{"formula": "LaMoO4Br", "sg": "Pc", "xc": "r²SCAN", "spontaneous polarisation [μC/cm²]": 34.7, "switching barrier upper bound [meV/atom]": 39.8, "polar well depth upper bound [meV/atom]": 2.1, "ideal switching field upper bound [MV/cm]": 41.3, "non-polar reference's energy above the crystal [meV/atom]": 2.1}
{"formula": "BaZnF₄", "sg": "Cmc2₁", "xc": "r²SCAN", "spontaneous polarisation [μC/cm²]": 10.2, "switching barrier upper bound [meV/atom]": 12.8, "polar well depth upper bound [meV/atom]": 12.8, "ideal switching field upper bound [MV/cm]": 20.9, "non-polar reference's energy above the crystal [meV/atom]": 12.8, "experimental value": "spontaneous polarisation = 9.7 μC/cm²"}
{"formula": "Nb₂MoO₈", "sg": "P1", "xc": "r²SCAN", "spontaneous polarisation [μC/cm²]": 34.9, "switching barrier upper bound [meV/atom]": 48.3, "polar well depth upper bound [meV/atom]": 48.3, "ideal switching field upper bound [MV/cm]": 26.9, "non-polar reference's energy above the crystal [meV/atom]": 48.3}
{"formula": "LiNbO3-type ZnTiO₃", "xc": "r²SCAN", "spontaneous polarisation [μC/cm²]": 95.1, "switching barrier upper bound [meV/atom]": 32.0, "polar well depth upper bound [meV/atom]": 32.0, "ideal switching field upper bound [MV/cm]": 8.2, "non-polar reference's energy above the crystal [meV/atom]": 32.0}